Ta3NbRu3Co in Amm2, +4.5% shear strain between [100] and [001]
functional: AM05
computed Eg: 0.0 eV

BaSrCl4 in P4/mmm
functional: HSE06 hybrid DFT
computed Eg: 6.5 eV

downeyite (selenium(IV) oxide), -1.2% uniaxial strain along [100]
functional: GW (G0W0 from r²SCAN)
computed Eg: 5.4 eV

Cu2AuSn in R3m, at 2.5 GPa
functional: HSE06 hybrid DFT
computed Eg: 0.0 eV

carbon dioxide phase III in Cmce, at 6 GPa
functional: r2SCAN meta-GGA
computed Eg: 7.0 eV

Pb2TiSnO6 in P4/mmm
functional: DD-r²SCANH
computed Eg: 3.2 eV

Ta5NbC3 in P31m
functional: HSE06 hybrid DFT
computed Eg: 0.0 eV

C6H11Cl3O2 in P21/c, at 1 GPa
functional: rVV10
computed Eg: 5.1 eV